DFT results

Q: What does optB88-vdW//rev-vdW-DF2 give for H2* → 2 H* on Cl-precovered Ir(111) (7.8 Cl/nm²) (1.03 nm² cell) (remark: the same calculation in rev-vdW-DF2 missed its lab check on clean surfaces' barriers; the search may have missed a lower arrangement of the layer; no saddle was found on the path; it binds differently on the clean surface; the clean surface's value is doubtful)?
A: The adsorbate-induced change in the proposed pathway's maximum energy with respect to the clean surface (gas reference) is 0.02 eV.

Q: What does r²SCAN+rVV10 give for MeOH adsorbed on graphite(0001) (coverage 0.77 per nm², intact)?
A: The E_slab+ads − E_slab − E_ads,free is -0.24 eV.